Calculated properties

Calculations on FeSn4 [I4/mmm] with DFT (r2SCAN) yield a Fe 3d PDOS at EF (states/eV/Fe atom) of 0.57, a Sn 5s PDOS at EF (states/eV/Sn atom) of 0.059 and a Sn 5p PDOS at EF (states/eV/Sn atom) of 0.24.
With DFT (r2SCAN), we obtain for Mg8Al3 [P-1] an Al 3p PDOS at EF (states/eV/Al atom) of 0.49.
Calculations on Ag2MgGaTe4 [I-4] with r2SCAN+rVV10 yield an Ag 4d PDOS at EF (states/eV/Ag atom) of 0.41, a Ga 4s PDOS at EF (states/eV/Ga atom) of 0.013, a Ga 4p PDOS at EF (states/eV/Ga atom) of 0.050, a Te 5s PDOS at EF (states/eV/Te atom) of 0.007 and a Te 5p PDOS at EF (states/eV/Te atom) of 1.12.
Calculations on Yb3Si5 [P-62m] with DFT (r2SCAN) yield an Yb 5d PDOS at EF (states/eV/Yb atom) of 0.39, an Yb 4f PDOS at EF (states/eV/Yb atom) of 1.44 and a Si 3p PDOS at EF (states/eV/Si atom) of 0.23.